1. slab of Si$_{0.5}$Ge$_{0.5}$(100)-(2×1) with one Cl at each end of every surface dimer, one impact of a neutral 35 eV Ar atom, incident normally, aim point 0.1 Å from the uppermost atom, Cl, path passing Cl 2.0 Å above the top at 0.10 Å and Ge at the top at 0.75 Å, slab at 0 K: r2SCAN molecular dynamics (remark: not checked against measurements; a longer run might end differently; one trajectory, not a mean) number of the slab's bonds left broken between the atoms that remain, after relaxing 8, number of new slab bonds among the atoms that stay, after relaxing 13
2. rearranged form of amorphous Si3N4 with F and NH, one impact of a neutral 35 eV Ar atom, incident along the normal, on a line that passes 1.77 Å from H 0.7 Å above the top and 1.30 Å from N at the top, slab at 0 K: r2SCAN molecular dynamics (remark: not checked against measurements; a longer run might end differently; one trajectory, not a mean; a learned potential made the glass) number of the slab's bonds left broken between the atoms that remain, after relaxing 1, number of new slab bonds among the atoms that stay, after relaxing 1